DFT results

Compound; Space group; Theory; G_VRH [GPa]; Hill-averaged Young's modulus [GPa]; Highest phonon frequency at q = 0 for the cell used in the calculation [cm^-1]; Formation energy referenced to the I4/mmm phases of LaPt2Zn2 and LaPt2Ag2 [meV per atom]; Hill-averaged Poisson ratio; Longitudinal sound velocity vl (polycrystalline) [km/s]
La2Pt4ZnAg3; C222; PET-MAD-S 1.6 (machine-learned potential); 25.30; 70.45; 182.3; 10.1; 0.392; 3.486